First-principles data

- orthorhombic V2HfO [Cmmm]: DFT-HSE06 (remark: doubtful: it relaxed to a cell whose proportions differ from the given one's by over 8%) average volume per atom 13 Å³/atom